Q: What does r2SCAN with independent particles and G0W0's gap give for chalcopyrite CdGeP2 (using the r²SCAN-relaxed structure)?
A: The electronic permittivity is 10.1.
As measured, it has an electronic permittivity of 9.85 (chalcopyrite).